DFT results

Task: estimate the PBEsol result for Bi(Mo) in MoVSe4 (P-6m2, #187) (1 of 4 replaced) (remark: doubtful: it includes the strain energy of another functional's geometry).
Answer: substitution energy 5.05 eV

Q: What does TPSS give for Al6P3Sb2As (Pm, #6) (remark: doubtful: it includes the strain energy of another functional's geometry)?
A: The energy of mixing from Al2PAs and Al2PSb in the Pm structure is 15.47 meV/atom.